Q: What does HSE06+D3(BJ)-ATM give for monoclinic Cs2TiBrI2Cl3 in Cm (remark: doubtful: it includes the strain energy of another functional's geometry)?
A: The alloy formation enthalpy from the I4mm parent compounds Cs2TiBrI5 and Cs2TiBrCl5 is 16.24 meV atom⁻¹.